Simulation summary

Crystal & Symmetry & System & Method & Remark & Substitution energy E_sub [eV] \\
\hline
Y4As2S3 & #187 & Zr atom occupying an Y lattice site (6-fold site), 1 out of 12 & DFT (LDA) & - & 1.12 \\
rutile-type RuO2 & - & F atom occupying an O lattice site, 1 out of 16 & DFT-r2SCAN & - & -0.78 \\
GaAlPSb & #160 & Sn atom occupying an Al lattice site, 1 out of 7 & PET-OMat-S (machine-learned potential) & - & 0.79 \\
Pb3ZrTi2O9 (lead zirconium titanium oxide) & #35 & Al atom occupying a Ti lattice site, 1 out of 4 & DFT-PBEsol & doubtful: it includes the strain energy of another functional's geometry & 3.06 \\
Li-Mg-Ga compound LiMg2Ga & #225 & Ag atom occupying a Li lattice site, 1 out of 8 & PET-OMat-S (machine-learned potential) & - & 0.18 \\
TiPN3 & #38 & O atom occupying a N lattice site (next to 1 P), 1 out of 18 & DFT-r2SCAN & doubtful: it includes the strain energy of another functional's geometry & -2.80 \\
ordered PbS0.5Se0.5 & #166 & P atom occupying a S lattice site, 1 out of 7 & DFT (LDA) & - & 1.84 \\
BiFe2AlO6 (bismuth iron aluminum oxide) & #146 & Sn atom occupying a Fe lattice site (site 1 of 2), 1 out of 8 & DFT-r2SCAN & doubtful: it includes the strain energy of another functional's geometry & 0.48 \\
β-Si3N4 & #176 & Sb atom occupying a Si lattice site, 1 out of 12 & PBE+D3(BJ) & doubtful: it includes the strain energy of another functional's geometry & 6.98 \\
MgAgAs-type TiPtGe & - & Co atom occupying a Pt lattice site, 1 out of 8 & DFT-PBEsol & doubtful: it includes the strain energy of another functional's geometry & 1.06 \\
ordered AlSe0.625S0.375 & #6 & Sn atom occupying an Al lattice site (site 7 of 8), 1 out of 16 & PBE+D3(BJ) & doubtful & 1.41 \\
Al2PAs & R3m & Sn substituting for Al (next to 3 As and 1 P), 1 in 16 & PET-OMat-S (machine-learned potential) & - & 1.32 \\
TaC (tantalum carbide) & #186 & Ga atom occupying a Ta lattice site (site 2 of 2), 1 out of 16 & DFT-PBE & - & 2.06 \\
Al4C3 (aluminum carbide) & #12 & Ge atom occupying an Al lattice site (site 1 of 2), +1.2% biaxial strain in the (11-20) plane, 1/16 doping & DFT-PBE & - & 2.32 \\
MoSSe & P-6m2 & V substituting for Mo (next to 6 S), 1 in 8 & DFT (LDA) & doubtful: it includes the strain energy of another functional's geometry & -0.06 \\
pyrite-type PtSb2 & - & In atom occupying a Sb lattice site, 1 out of 16 & DFT-PBEsol & - & 0.65 \\